## InGaZnO4 in the amorphous phase, O atom (bonded to 1 Ga and 2 Zn at 1.81 to 2.00 Å), pristine, quenched model 7
r2SCAN results
remark: such values missed their lab check; a learned potential made the glass
¹⁷O quadrupolar coupling constant C_Q: 4.27 MHz
ηQ: 0.47